DFT results

According to RPBE//r2SCAN+rVV10, the reaction CCTBA → CO* + C11H10Co2O5* (dissociative adsorption) on clean iridium (111) surface (1.02 nm² supercell) (remark: r2SCAN+rVV10 missed its lab check on barriers; the saddle may be that of another motion) has an activation barrier (from the adsorbed state) of 0.83 eV, a transition-state energy (relative to the separated reactants) of 1.49 eV, a reverse barrier of 1.70 eV and an overall barrier (largest rise from any state to a later one) of 1.49 eV.

At the ωB97M-V/SMD//B3LYP-D4 level, hydrated F⁻ cleaving the Si-Si bond of SiF3-SiF3, a cluster model of silicon (1 M etchant, 3 more waters treated explicitly, associative channel) (remark: this method missed its lab check) shows a Gibbs energy of the fourth intermediate relative to the separated reactants (with the bond broken and a new group on the center, 25 °C) of -45.9 kJ/mol and a Gibbs energy of the product complex relative to the separated reactants (25 °C) of -171.8 kJ/mol.

According to r2SCAN+rVV10, the etch step (*N)Si(OH)3 + H2O(g) + H2O(g) → *NH + H2O(g) + Si(OH)4(g) (H2O breaking the last Si-N back bond, with a second H2O as the proton's relay; once the site has reacted with 2 H2O) on amorphous Si3N4 slab bearing 4.3 NH2 and 4.3 NH per square nanometer of surface (at the silicon atom originally bound to oxygen at 1.63, 1.64 and 1.64 Å and to nitrogen at 1.71 Å, with the 1.71 Å bond being cleaved, 1.16 nm² slab model) (remark: one patch of a glass that a learned potential made; one site of one small amorphous model; the surface is metastable, as it has a lower form) has a lower bound on the transition state's imaginary frequency of 272 cm-1.

At the rev-vdW-DF2//r2SCAN+rVV10 level, the reaction NH2* + H2O2 → OOH* + NH3 (surface group's replacement) on (10-10)-oriented AlN functionalized with a single NH2 at every surface Al site and a single H at every surface N site (cell area 0.93 nm²) (remark: not checked against measurements; includes a rearrangement after desorption; other bonds change too) shows a desorption energy of the gaseous product of -0.73 eV.

According to r2SCAN+rVV10, a normal Si-O bond close to the Si(001)/Si4O5N2 interface (1.3 Å into the Si from interface 2, total charge 0, reaction: Si-O + H2 → Si-H + H-O) (remark: one path at one site in one model; not checked against measurements) has an energy of the initial state relative to the neutral site alone and H2 in the gas of 0.94 eV, an energy of the transition state relative to the neutral site alone and H2 in the gas of 2.08 eV and an energy of the final state relative to the neutral site alone and H2 in the gas of 0.99 eV.

According to r2SCAN+rVV10//rev-vdW-DF2, the reaction RhCl(PF3)2* → RhCl(PF3)* + PF3* on Rh(111) precovered with 15.9 Zn per nm² (1.57 nm² cell) (remark: the same calculation in rev-vdW-DF2 missed its lab check on clean surfaces' barriers; it may split as it lands; no saddle was found on the path; the slab's lower magnetic state isn't used) has an energy of the proposed path's top above the adsorbed reactant of 1.53 eV.

According to harmonic transition-state theory on r2SCAN+rVV10//rev-vdW-DF2, the reaction SiH3N(CH3)2* → N(CH3)2* + SiH3* on Ni/Si-terminated NiSi(111) precovered with 1.9 (EtCp) per nm² (supercell area of 1.54 nm²) (remark: the same calculation in rev-vdW-DF2 missed its lab check on clean surfaces' barriers; may be too fast, as any rise to the separated fragments isn't counted) has a log10 of the forward rate constant in s⁻¹ (200 °C) of 9.6, a log10 of the forward rate constant in s⁻¹ (300 °C) of 10.1 and a log10 of the forward rate constant in s⁻¹ (400 °C) of 10.4.

According to rev-vdW-DF2, a bilayer of H-MoSeTe (Se-Mo-Te from the bottom) in AbA CaC stacking (sites labeled bottom to top, uppercase for anions and lowercase for cations) (remark: not checked against measurements) has an electrostatic potential step (vacuum above minus below) of 1329.2 mV, an interlayer shear mode of rigid layers of 15.5 cm-1 and an interlayer breathing mode of rigid layers of 27.2 cm-1.

At the r2SCAN-D4//ωB97X-D3(BJ) level, the gas-phase dissociation Ni(OH)(dmamp) → Ni(dmamp) + OH (dmamp: 1-dimethylamino-2-methyl-2-propoxo) (remark: not checked against measurements) shows a bond dissociation energy at 0 K of 4.34 eV.

According to ωB97X-D3(BJ), the TS of the ligand exchange RuCl4(g) + GeH4(g) → RuHCl3(g) + GeH3Cl(g) (reaction path with spin multiplicity 1) (remark: spin-contaminated) has a magnitude of the imaginary frequency of 113 cm-1, a Ru-Ge distance (additional bond between the two reactants) of 2.77 Å, a Ru-Ge Mayer bond order (additional bond between the two reactants) of 0.35, a total Hirshfeld charge on the first reactant's atoms of -0.20 e and a magnitude of the net spin population on the first reactant's atoms of 0.04.

According to LAK on r2SCAN geometries, an O atom (bonded to 3 In and 1 Zn; 3.51 Å from the defect) at an O vacancy holding one H (charge -1; as H on metal; the missing O was bonded to 4 In; nearest metals In at 1.7 Å, In at 2.4 Å, In at 2.4 Å, In at 2.8 Å and Zn at 3.4 Å) in amorphous indium-zinc oxide (5:1 In:Zn) (remark: such values missed their lab check; a learned potential made the glass; metals trap two of the electrons, and in HSE06 such forms are almost never as stable as charge +1) has a quadrupole coupling C_Q of ¹⁷O of -1.17 MHz.

According to DFT (r2SCAN), an O vacancy near the interface of amorphous La2O3 on amorphous SiO2 (0.3 Å into the amorphous SiO2 from interface 1, at a site bonded to 2 La + 1 Si) (remark: one site in one model; a metastable level in HSE06; not converged with the cell's size; the same calculation in HSE06 missed its lab check) has a transition level above valence band of amorphous La2O3 (+2/+1) of 1.99 eV.